Calculated properties

compound, case, functional, remark, result
interstitial H at the (103)[010] symmetric tilt grain boundary in C11b WSi2, solute coverage of one atom per 1.00 nm², GGA-PBEsol, not checked against measurements, "segregation energy for the energetically preferred site, interstitial solute in bulk WSi2 as reference (negative = stable segregation) -0.16 eV"
interstitial H at the coincidence interface of tetragonal WSi2(110) with Ta-terminated WC-type TaN(0001), "most stable interstitial site, one solute atom per 0.71 nm², matched at 4:9 surface cells, rotated by 0.2°, TaN strained by 3.1% and 2.3%", r²SCAN, "not checked against measurements; an idealized interface, with no sites tried inside the TaN", E_seg relative to a bulk WSi2 interstitial site (negative = bound) -1.48 eV